compound; space group; case; functional; remark; result
ZrTiNbN3; Imm2; neutral Nb-on-Zr antisite, 30-atom cell; DFT (r2SCAN); -; DOS near E_F (about ±0.4 eV) 0.377 states/eV per atom
WMoP2As2; Cm, #8; -; DFT (r2SCAN); -; DOS near E_F (about ±0.4 eV) 0.203 states/eV per atom
Zr4Al2CN; P-3m1, #164; neutral N monovacancy (VN), cell size N_atoms = 32; DFT (PBE); -; DOS near E_F (about ±0.4 eV) 0.499 states/eV per atom
NaLiSc2Te4; P4/mmm, #123; substitutional Br impurity at the Te site (BrTe) (next to 2 Na and 4 Sc), 25% Br doping; DFT (PBEsol); doubtful; DOS near E_F (about ±0.4 eV) 0.348 states/eV per atom
magnesium silicon arsenide; R-3m, #166; neutral Li in an interstitial position (Li_i), cell size N_atoms = 52; vdW-DF-C09; -; DOS near E_F (about ±0.4 eV) 0.346 states/eV per atom
NbWMo; P3m1, #156; substitutional Ag impurity at the Mo site (AgMo), 11.1% Ag doping; DFT (PBEsol); -; DOS near E_F (about ±0.4 eV) 0.632 states/eV per atom
MnFe5Se6; P-3m1, #164; -; vdW-DF-C09; -; "DOS near E_F (about ±0.4 eV) 1.072 states/eV per atom; spin polarisation of the electronic states near the Fermi level 0.43 %; largest local spin magnetic moment μ_spin 2.717 μ_B"
TaN; P-3m1; C substituting for N, under -1.5% of biaxial strain in the (0001) plane, 1 in 18; DFT (PBEsol); -; DOS near E_F (about ±0.4 eV) 0.220 states/eV per atom
Mo3ReS6Se2; Cm, #8; substitutional Cl impurity at the S site (ClS) (site 1 of 6), 8.33% Cl doping; r2SCAN+rVV10; -; DOS near E_F (about ±0.4 eV) 0.155 states/eV per atom
Hf2TiC3; P-3m1, #164; neutral antisite Ti on the Hf sublattice (TiHf), cell size N_atoms = 24; DFT (r2SCAN); -; DOS near E_F (about ±0.4 eV) 0.130 states/eV per atom
gadolinium hexaboride; Pm-3m, #221; neutral B monovacancy (VB), cell size N_atoms = 28; DFT (PBEsol); -; "DOS near E_F (about ±0.4 eV) 0.424 states/eV per atom; spin polarisation of the electronic states near the Fermi level -64.72 %; total magnetic moment per cell 27.22 μ_B; largest local spin magnetic moment μ_spin 6.657 μ_B"
VWS4; P-6m2, #187; neutral antisite S on the W sublattice (S_W), cell size N_atoms = 24; DFT (PBEsol); -; "DOS near E_F (about ±0.4 eV) 0.447 states/eV per atom; spin polarisation of the electronic states near the Fermi level -11.79 %; total magnetic moment per cell 2.413 μ_B; largest local spin magnetic moment μ_spin 0.731 μ_B"